| compound | space group | system | theory | result |
|---|---|---|---|---|
| B2 TiRu | Pm-3m | (110) surface, 10.8 Å film | PBEsol | average nearest-neighbor distance 2.589 Å; film thickness (nucleus to nucleus) 8.650 Å; minimum atomic pair distance r_min 2.514 Å |
| ordered Cd0.8Hg0.2S | R3m, No. 160 | (11-20) face, 8.4 Å thick | PBE | average nearest-neighbor distance 2.507 Å; film thickness (nucleus to nucleus) 6.825 Å; minimum atomic pair distance r_min 2.488 Å |
| ordered Sn0.5Ge0.5SSe | Pm, No. 6 | freestanding sheet, 3L | PBE+D3(BJ) | average nearest-neighbor distance 2.526 Å; z_max − z_min of the atomic positions 14.78 Å; mean layer spacing 5.874 Å |
| MoReSe4 | Pmma | sheet, 1 layer | PBE+D3(BJ) | average nearest-neighbor distance 2.515 Å; z_max − z_min of the atomic positions 3.608 Å; cell length a 3.203 Å; lattice constant b 5.708 Å |
| alpha-bismuth | - | (11-20) face, 9.2 Å thick | PBE | average nearest-neighbor distance 3.066 Å; film thickness (nucleus to nucleus) 6.697 Å; minimum atomic pair distance r_min 3.066 Å |
| platinum digermanide (PtGe2) | Pnnm, No. 58 | (010) face, 9.3 Å thick | PBEsol | average nearest-neighbor distance 2.477 Å; film thickness (nucleus to nucleus) 7.774 Å; minimum atomic pair distance r_min 2.439 Å |
| thortveitite-type indium germanate | C2/m, No. 12 | (110) face, 10.6 Å thick | PBE | average nearest-neighbor distance 1.847 Å; film thickness (nucleus to nucleus) 9.928 Å; minimum atomic pair distance r_min 1.759 Å |
| Al4Sr | - | slab cut parallel to the (100) plane, t ≈ 11 Å, outermost Al atoms replaced with Ga | PBEsol | average nearest-neighbor distance 2.774 Å; z_max − z_min of the atomic positions 8.861 Å; first-neighbor distance from a substitutional site to the film's host atoms 2.647 Å |
| CN2Ti3 | C2/m, No. 12 | (100) face, 9.0 Å thick | r²SCAN | average nearest-neighbor distance 2.046 Å; film thickness (nucleus to nucleus) 7.598 Å; minimum atomic pair distance r_min 1.986 Å |
| LiNiOS | R3m, No. 160 | (11-20) face, 6.1 Å thick | PBEsol | average nearest-neighbor distance 1.931 Å; film thickness (nucleus to nucleus) 4.906 Å; minimum atomic pair distance r_min 1.845 Å |
| Nb2AsP | Imm2 | (010) surface, 5.1 Å film | PBEsol | average nearest-neighbor distance 2.497 Å; film thickness (nucleus to nucleus) 3.405 Å; minimum atomic pair distance r_min 2.444 Å |
| L11 CoPt | - | (11-20) face, 5.3 Å thick | PBEsol | average nearest-neighbor distance 2.470 Å; film thickness (nucleus to nucleus) 3.948 Å; minimum atomic pair distance r_min 2.417 Å |